{"compound": "monoclinic HfO2", "space_group": "P2_1/c, No. 14", "system": "(H_i–Ca_Hf) defect complex, spin state with total moment 1 μB for defect charge +2 and 0 μB for defect charge +1", "method": "HSE06 hybrid DFT", "remark": "the same atoms are lower as another defect; the host itself traps this carrier about as well", "transition level ε(+2/+1) measured from the VBM [eV]": 0.26, "transition level ε(+2/+1) measured down from the CBM [eV]": 5.46}